Simulation summary

Ge$_2$SSeSn$_2$Te$_2$ (space group Pm) was studied in DFT (r2SCAN) (remark: doubtful: it includes the strain energy of another functional's geometry), where its mixing energy relative to Sn$_2$Ge$_2$SSe$_3$ and Sn$_2$Ge$_2$STe$_3$ in the Pm structure equals 16.12 meV atom⁻¹.
the manganese cobalt copper nitride MnCo$_2$CuN (space group P4/mmm) was studied in DFT (r2SCAN), where its cell parameter a equals 3.727 Å, its c-axis length equals 3.889 Å, its crystal density equals 7.696 g/cc and its mean nearest-neighbour (NN) spacing equals 2.034 Å.
Sc$_5$TiW$_2$Zn$_4$ intermetallic (space group I4mm) was studied in hybrid DFT (HSE06), where its calculated E$_g$ equals 0.00 eV.
Within hybrid DFT (HSE06), CuIn intermetallic (space group P6$_3$/mmc) (uniaxial strain ∥ [1$\bar{1}$00]: -1.5%) is found to have a calculated E$_g$ of 0.00 eV.
Within TASK, InS$_2$Sb$_3$Se$_2$Te$_2$ (space group Cm) is found to have a conduction-band effective mass of 0.25 mₑ.
GePtSi (space group P$\bar{6}$2m) was studied in DFT (r2SCAN) (remark: doubtful: it relaxed to a cell whose proportions differ from the given one's by over 8%), where its ΔH$_f$ equals -0.06 eV atom⁻¹.
Within DFT (r2SCAN), the beryllium mercury sulfide BeHgS$_2$ (space group Pmc2$_1$) is found to have a min. optical phonon freq. at Γ (imag. as negative) of 28.98 cm^-1.
Within DFT (LDA), HfSe$_6$Te$_2$Zr$_3$ (space group P3m1) (biaxial ε$_∥$ = -1.5%, (0001) plane) is found to have a calculated E$_g$ of 0.00 eV.